Computed values

[r2SCAN+rVV10 with dielectric-dependent hybrid r2SCAN band edges] zinc-blende BeTe (110)/cubic Ge (110) heterointerface, lattice match 2 (remark: this method missed its lab check): valence-band offset (BeTe minus Ge) = -1.14 eV, conduction-band offset (BeTe minus Ge) = 0.97 eV
[r2SCAN+rVV10 with HSE06 band edges] P63mc BeO(10-10) on R-3 MnTiO3(0001): valence-band offset (BeO minus MnTiO3) = -1.43 eV, conduction-band offset (BeO minus MnTiO3) = 4.81 eV
[r2SCAN+rVV10 with HSE06 band edges] monoclinic ZrS3 (001)/paraelectric BaAl2O4 (0001) heterointerface: valence-band offset (ZrS3 minus BaAl2O4) = -0.04 eV, conduction-band offset (ZrS3 minus BaAl2O4) = -3.71 eV
[r2SCAN+rVV10 with HSE06 band edges] tetragonal CuGaTe2 (110)/cubic InP (110) heterointerface: valence-band offset (CuGaTe2 minus InP) = 0.66 eV
[r2SCAN+rVV10 with HSE06 band edges] rhombohedral NaErS2 (10-14)/orthorhombic AgCuS (010) heterointerface (remark: 4f levels left out): valence-band offset (NaErS2 minus AgCuS) = 0.17 eV, conduction-band offset (NaErS2 minus AgCuS) = 2.17 eV
[r2SCAN+rVV10 with HSE06 band edges] tetragonal MgF2 (110)/tetragonal FeGa3 (001) heterointerface: valence-band offset (MgF2 minus FeGa3) = -6.76 eV, conduction-band offset (MgF2 minus FeGa3) = 1.95 eV
[r2SCAN+rVV10 with HSE06 band edges] tetragonal Ga2AsP (001) [zincblende (100)]/tetragonal BiOCl (001) heterointerface: valence-band offset (Ga2AsP minus BiOCl) = 3.31 eV
[r2SCAN+rVV10 with HSE06 band edges] tetragonal CdZnTe2 (112) [zincblende (110)]/hexagonal LiO (10-12) heterointerface: valence-band offset (CdZnTe2 minus LiO) = 1.59 eV, conduction-band offset (CdZnTe2 minus LiO) = -1.24 eV